Computed values

When an isolated slab with 8 metal-atom layers built from bulk P42/nmc Hf0.5Zr0.5O2 in the (101) orientation (indexed on a 3.6 × 3.6 × 5.2 Å cell, Hf and Zr in alternate planes, in-plane lattice relaxed, with areas as cut, bare) is calculated with r2SCAN+rVV10 (remark: not checked against measurements), the mean cation Bader charge in cation layer 7 (counted from the face with the higher vacuum level) is 2.69 e and the mean cation Bader charge in cation layer 8 (counted from the face with the higher vacuum level) is 2.67 e.